First-principles data

Compound & Space group & Case & Method & γ_surf [J m⁻²] \\
\hline
Gd3AlO6 & P-1 & (110) surface & r²SCAN & 0.89 \\